First-principles data

Compound, Space group, Case, Method, Remark, E_f [eV]
trigonal K₂BaMnV₂O₈, "P-3m1, No. 164", "neutral vanadium vacancy, 28-atom supercell, elemental reference states", DFT (r2SCAN), doubtful, 9.71
monoclinic NaInP, "C2/m, No. 12", "neutral P self-interstitial, 36-atom supercell, elemental reference states", DFT (r2SCAN), doubtful, 0.99
Ti5NbC2N4, P3m1, "neutral Nb-on-Ti antisite (site 4 of 5), 48-atom cell, from the pure elements", vdW-DF-cx, doubtful: it includes the strain energy of another functional's geometry, 1.46
monoclinic Cu₆Zn₆In, "C2/m, No. 12", "neutral Zn vacancy (site 3 of 3), 26-atom supercell, elemental reference states", rev-vdW-DF2, doubtful: it includes the strain energy of another functional's geometry, 0.85
Ba4SeTe3, Cmmm, "neutral H interstitial, 32-atom cell, from the pure elements", DFT (r2SCAN), doubtful, 1.77
tetragonal actinium oxybromide, "P4/nmm, No. 129", "neutral Br vacancy, 24-atom supercell, elemental reference states", hybrid DFT (HSE06), doubtful: it includes the strain energy of another functional's geometry, 4.04
BaMg2FeH8, P-3m1, "neutral H vacancy (1-fold site), 36-atom cell, from the pure elements", r2SCAN+rVV10, -, 1.47
TiNb14Al, P4/mmm, "neutral Ti-on-Nb antisite (site 2 of 5), 32-atom cell, from the pure elements", rev-vdW-DF2, doubtful: it includes the strain energy of another functional's geometry, 0.04
rhombohedral Mg₄PdAg₂Sn, "R-3m, No. 166", "neutral Sn-on-Mg antisite defect (14-fold site), 32-atom supercell, elemental reference states", DFT-PBEsol, -, 0.46
tetragonal Ca₂Pd₉Bi, "P4/mmm, No. 123", "neutral Pd vacancy (site 3 of 4), 24-atom supercell, elemental reference states", r2SCAN+SOC, doubtful: it includes the strain energy of another functional's geometry, 1.22
Ca2Cu6P5, I4/mmm, "neutral P vacancy (site 1 of 3), 26-atom cell, from the pure elements", DFT-PBEsol, -, 1.67
orthorhombic HfSnTe₄, "Cmc2₁, No. 36", "neutral Xe interstitial, 36-atom supercell, elemental reference states", HSE06+D3(BJ), doubtful: it includes the strain energy of another functional's geometry, 2.65
La3SbO7, Cmcm, "neutral H interstitial, 44-atom cell, from the pure elements", MACE-MPA-0 (machine-learned potential), -, 0.28
TaNb7AsP7, P2, "neutral Nb vacancy (site 5 of 5), 32-atom cell, from the pure elements", DFT-PBEsol, -, 4.89
Sn₃GeS₄Se₄, -, "neutral Se vacancy (site 1 of 4) in a sheet, 36-atom supercell, elemental reference states", r2SCAN+SOC, doubtful: it includes the strain energy of another functional's geometry, 1.18
hexagonal NbMoS₂Se₂, "P-6m2, No. 187", "neutral S-on-Mo antisite defect, 24-atom supercell, elemental reference states", rev-vdW-DF2, -, 4.33
triclinic GaPO₂S₂, "P1, No. 1", "neutral Cu interstitial, 36-atom supercell, elemental reference states", DFT-PBEsol, -, 2.00
Rb2PdP2, Cmcm, "neutral P interstitial, 30-atom cell, from the pure elements", DFT (LDA), doubtful: it includes the strain energy of another functional's geometry, 0.10
monoclinic Y₄C₂Te, "P2₁/m, No. 11", "neutral Te vacancy, 28-atom supercell, elemental reference states", MACE-MPA-0 (machine-learned potential), -, 3.55
Pd3Ni2, C2/c, "neutral Pd vacancy (next to 6 Ni and 6 Pd), 30-atom cell, Pd-rich", PET-OMat-S (machine-learned potential), -, 1.31
monoclinic Ag₃Al₅, "P2/m, No. 10", "neutral Al vacancy (next to 5 Ag and 7 Al), supercell size: 32 atoms, chemical potential limit: Ag-rich", DFT (LDA), doubtful: it includes the strain energy of another functional's geometry, 0.94
tetragonal Mg₂Pt₄AlSi₃, "P-4m2, No. 115", "neutral Pt-on-Si antisite defect (8-fold site), 40-atom supercell, elemental reference states", optB86b-vdW, doubtful: it includes the strain energy of another functional's geometry, -0.92
tetragonal Mo₆PtAl, "P-4m2, No. 115", "neutral Al-on-Pt antisite defect, 32-atom supercell, elemental reference states", r2SCAN+SOC, doubtful: it includes the strain energy of another functional's geometry, -0.55
tetragonal sodium thioantimonate, -, "neutral Sb vacancy, 32-atom supercell, elemental reference states", DFT (r2SCAN), -, 6.24